At the r²SCAN level, MnVWTe₆ (No. 156) shows a theoretical band gap of 0.00 eV.
According to r²SCAN, Fe₃InN (No. 221) has a theoretical band gap of 0.00 eV.